DFT results

According to ωB97M-V//r2SCAN+rVV10, the ligand transfer F* + SiCl4 → Cl* + SiFCl3, which hands Cl to a top Al atom (originally bonded to 5 F) on α-AlF3(01-12) at its fivefold site (1.92 nm² cell) (remark: not checked against measurements) has an adsorption energy before reaction (negative if bound) of -0.67 eV and a reaction energy (from the separated reactants to the adsorbed products, before desorption) of -0.64 eV.